Computed values

crystal; system; functional; theoretical band gap [eV]; lab value
wurtzite AlN; at 8 GPa; HSE; 5.9; AlN (wurtzite, P63mc) at ambient pressure: band gap = 6.2 eV (300 K, direct)